formula & theory & valence band offset (film relative to the substrate) [eV] & conduction band offset (film relative to the substrate) [eV] \\
\hline
hexagonal AlN(10-10)/orthorhombic SrCO$_3$(001) stack, coincidence cell 3 & r2SCAN+rVV10 with HSE06 band edges & 3.02 & 2.26 \\
P63mc AlN(11-20) on F-43m GaP(110) & r2SCAN+rVV10 with HSE06 band edges & -2.22 & 1.21 \\